DFT results

Formula; System; Method; Remark; Bottom of the slab's unoccupied states relative to vacuum at the end of the step, with any evolved gas removed [eV]
Si(111), with one H on each top Si atom; etch step (*Si)GeH2F + HCl(g) → *SiH + GeH2ClF(g) (HCl breaking the last Ge-Si back bond), 1.15 nm² cell; HSE06-D3(BJ)//r²SCAN+rVV10; its k-points omit Γ, so the gap may be too wide; -3.42